We ran HSE06@PBE on ordered Hg0.5Zn0.5S [#160] and found that its theoretical bandgap is 1.34 eV.